First-principles data

aqueous cleavage of the Si-Si bond of Si(OH)₂-Si on an edge of a ten-atom silicon cage capped with H, as on a (100) face (a cluster model of silicon), by water (helped by H₃PO₄), 3 additional explicit water molecules, 1 M etchant, associative pathway, not the lowest path found | ωB97M-V/SMD//B3LYP-D4 (remark: this method missed its lab check) | Gibbs free energy barrier at 25 °C (largest rise from the reactants or any preceding minimum): 99.8 kJ/mol
aqueous-phase scission of the silicon–oxygen bond in Si(OSiH₃)F₂-OSiH₃ (a molecular model for SiO₂) by the F⁻ ion, 2 additional explicit water molecules, 1 M etchant, associative pathway, not the lowest path found | PBE0-D3(BJ)/SMD//B3LYP-D4 (remark: this method missed its lab check; rough, as a constrained structure stands in for a saddle) | Gibbs free energy barrier at 25 °C (largest rise from the reactants or any preceding minimum): 61.0 kJ/mol